First-principles data

DFT (r2SCAN) run on Al3As4In5P4 (No. 8) finished: mean electron mass = 0.10 m_e
DFT (PBEsol) run on AlN5Sc2Y2 (No. 8), -2.4% uniaxial strain along [100] finished: mean electron mass = 0.26 m_e
DFT (r2SCAN) run on Al2B3GaN6 (No. 8) (remark: doubtful) finished: mean electron mass = 0.57 m_e
PBE+D4 run on LiPF6 (lithium hexafluorophosphate) (No. 148), +1% biaxial strain in the (0001) plane finished: mean electron mass = 0.87 m_e